Calculations on Mn<sub>6</sub>Ga<sub>2</sub>C [P4/mmm] with r2SCAN meta-GGA yield a wavelength (dip in reflectance) of 470 nm and a reflectance (dip in reflectance) of 45 %.